Computed values

Compound; Space group; System; Functional; Result
tetragonal TlCu2GaSe4; #82; -; r2SCAN meta-GGA; total magnetic moment per atom 0.00 Bohr magnetons per atom
tetragonal CsNa4AuSn4; #82; -; r2SCAN meta-GGA; "mass density 4.39 g/cm3; cohesive energy Ec 2.38 eV/atom"
Mg5Si2Te; P4/nmm; -; r2SCAN+rVV10; formation energy from the elements -0.38 eV/atom
tetragonal Cs2Ag2ZrTe4; #132; -; r2SCAN meta-GGA; formation energy from the elements -0.96 eV/atom
cubic Zr6Fe17Ir6; #225; -; r2SCAN meta-GGA; "mass density 10.09 g/cm3; signed distance to the hull of all other phases (positive above) 105 meV/atom; cohesive energy Ec 5.68 eV/atom; density of states at the Fermi energy 0.51 per eV per atom"
AlSCl; R3m; -; r2SCAN+rVV10; theoretical minimum vertical gap between the valence and conduction bands 4.13 eV
cubic Ba7Ir4; #217; -; r2SCAN meta-GGA; total magnetic moment per atom 0.06 Bohr magnetons per atom
trigonal Li3NiO3; #149; -; r2SCAN meta-GGA; total magnetic moment per atom 0.00 Bohr magnetons per atom
trigonal SrCa2N2; #164; -; DFT (PBEsol); cell volume per atom 18.1 A^3/atom
tetragonal MnFeCu; #129; -; r2SCAN meta-GGA; total magnetic moment per atom 2.16 Bohr magnetons per atom
cubic Ti6TlSb; #200; -; r2SCAN meta-GGA; formation energy from the elements -0.25 eV/atom
tetragonal Ti5Mn3N; #123; -; r2SCAN meta-GGA; "mass density 5.86 g/cm3; cohesive energy Ec 4.76 eV/atom; density of states at the Fermi energy 0.722 per eV per atom"
hexagonal CaCu2Ga; #194; -; r2SCAN meta-GGA; formation energy from the elements -0.30 eV/atom
tetragonal Sc3MgCo2; #123; -; r2SCAN meta-GGA; "site magnetic moment (max.) 1.32 μB; μ_0M_s 0.11 T; magnitude of the spin polarisation of the Fermi-level density of states 86 %; magnetic energy difference ΔE = E_other − EFM (lowest-energy other order) 12 meV per magnetic atom"
MnPb8O; P4/nmm; -; r2SCAN meta-GGA; total magnetic moment per atom 0.00 Bohr magnetons per atom
tetragonal Fe2UO6; #136; transition: Néel; r2SCAN+U fit to orders, mean field; MFA antiferromagnetic transition temperature T_N by energy-mapping analysis 444 K
ThNbN3; R3c; -; r2SCAN meta-GGA; "mass density 9.09 g/cm3; cohesive energy Ec 6.94 eV/atom"
cubic ordered Sr0.5Ca0.5; #221; -; DFT (PBE); "mass density 2.22 g/cm3; signed distance to the hull of all other phases (positive above) 26 meV/atom; cohesive energy Ec 1.73 eV/atom; density of states at the Fermi energy 1.64 per eV per atom"
monoclinic ordered K0.5Na0.5Si; #15; -; r2SCAN meta-GGA; formation energy from the elements -0.11 eV/atom
monoclinic LuBiCl6; #5; -; r2SCAN+rVV10; cell volume per atom 29.6 A^3/atom
La2Cu2Tl; P4/mbm; -; r2SCAN meta-GGA; formation energy from the elements -0.31 eV/atom
K2SnF6; P21/c; -; r2SCAN meta-GGA; formation energy from the elements -2.97 eV/atom
tetragonal YFe2H4; #88; -; r2SCAN meta-GGA; cell volume per atom 8.9 A^3/atom
rhombohedral SrPtO3; #148; -; HSE06 hybrid DFT; theoretical minimum vertical gap between the valence and conduction bands 3.07 eV